Calculated properties

With DFT-r2SCAN, we obtain for ZrSr2GeO6 (R32) a ρ of 5.77 g/cm^3, a formation energy with respect to competing phases of 42 meV atom⁻¹ and an E_coh of 6.03 eV per atom.

Calculations on Cr2CoO4 spinel with r2SCAN+rVV10 yield a ρ of 5.29 g/cm^3, a formation energy with respect to competing phases of -34 meV atom⁻¹ and an E_coh of 5.58 eV per atom. In experiments on it, the density is 5.24 g/cm³ (spinel, X-ray density).

Calculations on H4P2O2 (P1) with r2SCAN+D4 yield a ρ of 1.77 g/cm^3.

With DFT-r2SCAN, we obtain for GePH2 (I4_1) a ρ of 2.18 g/cm^3, a formation energy with respect to competing phases of 86 meV atom⁻¹ and an E_coh of 2.92 eV per atom.

With r2SCAN+U+rVV10, we obtain for β-K2SO4-type CoRb2Cl4 a ρ of 3.01 g/cm^3 and a formation energy with respect to competing phases of 0 meV atom⁻¹.

Calculations on NH4Sn2I5 (I222) with DFT-r2SCAN yield a ρ of 3.31 g/cm^3, a formation energy with respect to competing phases of 83 meV atom⁻¹ and an E_coh of 2.67 eV per atom.

With DFT-r2SCAN, we obtain for RbCuZnS2 (I-4m2) a ρ of 4.40 g/cm^3, a formation energy with respect to competing phases of 24 meV atom⁻¹ and an E_coh of 3.32 eV per atom. When RbCuZnS2 (tetragonal) is measured, the density is 4.34 g/cm³ (calculated from X-ray cell).

With DFT-PBE, we obtain for InBaRbTe3 (Cmcm) a ρ of 4.41 g/cm^3, a formation energy with respect to competing phases of 25 meV atom⁻¹ and an E_coh of 3.09 eV per atom.